First-principles data

PET-OMAD-S (machine-learned potential) run on Cs2TlCl5 in I4mm, #107 finished: formation enthalpy = -1.43 eV/atom
r2SCAN meta-GGA run on Sc6AsN5 in P31m, #157 finished: formation enthalpy = -1.79 eV/atom
WC run on Na2HgSnCl6 in R3, #146 finished: formation enthalpy = -1.49 eV/atom
GGA-PBEsol run on TlCuSnTe3 in P21/m, #11 finished: formation enthalpy = -0.14 eV/atom
r2SCAN meta-GGA run on rubidium hexafluoroscandate (Rb3ScF6) in Fm-3m, #225 finished: formation enthalpy = -3.53 eV/atom
rVV10 run on ordered MoS0.5Te0.75Se0.75 in Pm, #6 finished: formation enthalpy = -0.50 eV/atom
GGA-PBEsol run on Be2ZnSe3 in Cc, #9 finished: formation enthalpy = -0.74 eV/atom
RPA@r2SCAN run on Pb4N2HBr in R-3m finished: formation enthalpy = 0.27 eV/atom
HSE06 hybrid DFT run on ordered MgZr0.5Ti0.5O3 in P4/mmm, #123 (remark: doubtful: it includes the strain energy of another functional's geometry) finished: formation enthalpy = -2.61 eV/atom
TM run on ordered TiS0.5Se1.5 in P2/m, #10 (remark: doubtful: it includes the strain energy of another functional's geometry) finished: formation enthalpy = -1.10 eV/atom
PET-OMat-S (machine-learned potential) run on Hf4ZnIn3 in I4/mmm, #139 finished: formation enthalpy = -0.15 eV/atom
RPA@r2SCAN run on Ti2HfVN4 in R3m, #160 (remark: doubtful: it includes the strain energy of another functional's geometry) finished: formation enthalpy = -1.57 eV/atom
MACE-MPA-0 (machine-learned potential) run on ordered Ti4Mo0.5W0.5Ni3 in I4/mmm, #139 finished: formation enthalpy = -0.30 eV/atom
r2SCAN+rVV10 run on trisodium hexafluorochromate (Na3CrF6) in P-31c, #163 (remark: doubtful: it includes the strain energy of another functional's geometry) finished: formation enthalpy = -3.10 eV/atom
GGA-PBEsol run on La4In5S13 in Pbam, #55 finished: formation enthalpy = -1.34 eV/atom
SevenNet-0 (machine-learned potential) run on Pt7GeSi6 in P4/mmm, #123 (remark: doubtful: it relaxed to a cell whose proportions differ from the given one's by over 8%) finished: formation enthalpy = -0.34 eV/atom
AM05 run on AuNi4In in Cmmm, #65 (remark: doubtful: it includes the strain energy of another functional's geometry) finished: formation enthalpy = -0.03 eV/atom
PET-MAD-S 1.6 (machine-learned potential) run on K2AcBiTe4 in P2/m, #10 finished: formation enthalpy = -1.19 eV/atom
r2SCAN meta-GGA run on Ra2SrAl2As4 in C2/m, #12 finished: formation enthalpy = -1.10 eV/atom
PET-OMat-S (machine-learned potential) run on Ba2IrAu in R3m, #160 finished: formation enthalpy = -0.30 eV/atom
r2SCAN meta-GGA run on Ag8CuSb3 in P3m1, #156 finished: formation enthalpy = 0.20 eV/atom
RPA@r2SCAN run on NbRh in P4/mmm, #123 (remark: doubtful: it includes the strain energy of another functional's geometry) finished: formation enthalpy = -0.43 eV/atom
rev-vdW-DF2 run on TiNiCl6 in P-31m, #162 finished: formation enthalpy = -1.34 eV/atom
HSE06 hybrid DFT run on BaTaP2 in R-3m, #166 (remark: doubtful: it includes the strain energy of another functional's geometry) finished: formation enthalpy = -0.87 eV/atom
SevenNet-l3i5 (machine-learned potential) run on Co2NiCu2Al5 in Cm, #8 finished: formation enthalpy = -0.46 eV/atom
RPA@r2SCAN run on IrSn in Pm-3m, #221 finished: formation enthalpy = 0.04 eV/atom
r2SCAN meta-GGA run on FeTeSe in P2/m, #10 finished: formation enthalpy = -0.12 eV/atom
r2SCAN meta-GGA run on LuPd4 in I4/m, #87 finished: formation enthalpy = -0.70 eV/atom
r2SCAN meta-GGA run on Sn4GeS4Se in R3m finished: formation enthalpy = -0.35 eV/atom
MACE-MPA-0 (machine-learned potential) run on Ba3O in Cmme, #67 finished: formation enthalpy = -1.30 eV/atom
DFT-LDA run on ZnCoSe2 in P-4m2, #115 (remark: not the ground state; doubtful: it includes the strain energy of another functional's geometry) finished: formation enthalpy = -0.05 eV/atom
PET-OMAD-S (machine-learned potential) run on Cd6Be2Se5Te3 in P3m1 finished: formation enthalpy = -0.45 eV/atom